Calculated properties

[DFT (r2SCAN)] Cu1 Mn4 Pd1 (space group P4/mmm): magnetic moment = 0.00 μB/atom